DFT results

AlBNP [Cm]
functional: PW91
remark: doubtful: it includes the strain energy of another functional's geometry
E_f: -0.38 eV per atom

TaSiC₂ [#156], ordered P3m1 structure with 38% unlike-atom pairs
functional: SevenNet-0 (machine-learned potential)
E_f: -0.16 eV per atom

Ga₈Ca₃ [#71]
functional: r²SCAN
E_f: -0.52 eV per atom

Ti₂W₂S₃Se₅ [#156]
functional: r²SCAN+rVV10
remark: doubtful: it includes the strain energy of another functional's geometry
E_f: -0.97 eV per atom

MoNbSe₃Te [#156]
functional: rev-vdW-DF2
E_f: -0.63 eV per atom

CeMg2Si2-type Pd₂BaAs₂
functional: r²SCAN
E_f: -0.86 eV per atom

ordered Ta₀.₂₅Nb₀.₇₅O₂ [#65]
functional: PBE
remark: doubtful: it includes the strain energy of another functional's geometry
E_f: -2.56 eV per atom

Ba2SbNbO6 [Pmm2]
functional: MACE-MPA-0 (machine-learned potential)
remark: doubtful: it includes the strain energy of another functional's geometry
E_f: -2.54 eV per atom

BAl₅N₆ [#156]
functional: LDA
remark: doubtful: it includes the strain energy of another functional's geometry
E_f: -1.51 eV per atom

Eu2OsGa6Al2 [P4/mmm]
functional: PBE+U
E_f: -0.23 eV per atom

ScCu2InO4 [P2/m]
functional: MACE-MPA-0 (machine-learned potential)
E_f: -1.87 eV per atom

Cd2SnGeO6 [R3]
functional: MACE-MPA-0+D3(BJ) (machine-learned potential)
E_f: -1.61 eV per atom